We ran r2SCAN meta-GGA on AuCu3O2 (space group #3) and found that its average nearest-neighbor distance at the 2-coordinate Au site is 2.055 Å.